compound, space group, case, expt., theory, remark, result
LuAgS2, "I41md, tetragonal", 3 GPa, -, BLYP+D3, doubtful: the result may have an error that comes from the set-up or the analysis, electron effective mass m* 0.38 mₑ
ThRhAs, "F-43m, cubic", -, -, r²SCAN+SOC, -, hole eff. mass (directional harmonic avg.) 0.555 mₑ
Np2Te5, "P42/nmc, tetragonal", -, -, rVV10, -, electronic DOS in a window of about ±0.4 eV centered on the Fermi energy 1.248 states/eV per atom; spin polarisation of the electronic states near the Fermi level 80.63 %
Ta4Ag, "I4/m, tetragonal", -, -, r2SCAN meta-GGA, -, elastic tensor component C33 247.6 GPa; elastic tensor component C44 70.95 GPa; Poisson's ratio ν_H in the Hill approximation 0.359; longitudinal sound speed in the polycrystalline material 4.115 km s⁻¹; transverse elastic wave velocity in the polycrystal 1.932 km s⁻¹; Debye temperature from elastic constants 247.1 K
RhC6N6H3, "P-31m, trigonal", -1.2% biaxial strain parallel to (0001), -, DFT (PBEsol), -, calculated bandgap energy 5.4 eV
SrCuCrS3, P21/m, spins 90° spiral, -, DFT-LDA, -, net spin moment 0.0 μB per atom
In2Al4As3P3, "P3m1, trigonal", -, -, DFT (PBEsol), -, calculated smallest valence-to-conduction band gap at the same k-point 0.986 eV
PtCo2, "Fd-3m, cubic", FM configuration, -, vdW-DF2, -, volume 14 Å3/atom
Na4WO5, "I4, tetragonal", -, -, r2SCAN meta-GGA, -, bulk modulus 50 GPa
Ba3Ga2O6, "I4/mmm, tetragonal", 20 GPa, -, HSE06 hybrid DFT, -, calculated bandgap energy 3.0 eV
Fe3Al, Fm-3m, "-3.6% uniaxial strain along [111], other dimensions held", unstrained Fe3Al (Fm-3m): saturation moment per atom 1.3 μB, DFT (PBEsol), -, net spin moment 1.4 μB per atom
Re2SSeTe2, "P3m1, trigonal", -, -, rVV10, -, enthalpy of formation 0.1 eV/atom
Cu3PTe4, P-43m, -, -, r2SCAN meta-GGA, -, enthalpy of formation 0.0 eV/atom
Mg3Sn2S2Te3, R3m, -, -, DFT (PBEsol), -, enthalpy of formation -0.7 eV/atom
C16H14IN3S2, P1, at 6 GPa, -, r²SCAN+D3(BJ), doubtful, hole eff. mass (directional harmonic avg.) 5.572 mₑ
Cd6S2Se3Te, "Cm, monoclinic", +0.8% biaxial strain parallel to (001), -, HSE06 hybrid DFT, -, a 16.14 Å; cell length b 4.370 Å; lattice constant c 10.23 Å; crystallographic density D_x 5.271 g/cm³; mean nearest-neighbour (NN) spacing 2.617 Å; shortest Se–neighbor distance in the first coordination shell 2.628 Å